Simulation summary

amorphous InGaZnO4 of low density (4.75 g/cm³), O atom (bonded to 2 In and 1 Zn; to 2 In, 1 Ga and 1 Zn without the defect; 3.28 Å from the defect) at interstitial H (charge +1; as a hydroxyl; nearest metals In at 2.6 Å, In at 2.6 Å, Zn at 2.8 Å, In at 2.8 Å and Zn at 3.0 Å) by DFT (r2SCAN) (remark: not checked against measurements; a learned potential made the glass; without the cell's charged background, about 0.2 eV higher per unit of positive charge; with the core hole its sign may differ) -> initial-state O 1s binding-energy shift (relative to its element's mean in the defect-free film) 0.19 eV, initial-state O 1s binding-energy shift (relative to the same atom without the defect) -0.42 eV
one Ge atom filling a single Mo vacancy 3.1 Å beneath the Si-terminated (112) facet of tetragonal-phase MoSi$_{2}$ by RPBE on rescaled rev-vdW-DF2 geometries (remark: the same calculation in rev-vdW-DF2 missed its lab check on pure metals) -> substitution energy (Ge taken from solid Ge, Mo returned to solid Mo) 3.80 eV, segregation energy (from the like site 5.0 Å deep, negative if this site is favored) -0.63 eV